Simulation summary

Q: What does r²SCAN+rVV10 give for trigonal Hf₂WSSe₅ in P3m1, trigonal?
A: The V/N is 23.1 Å³ per atom.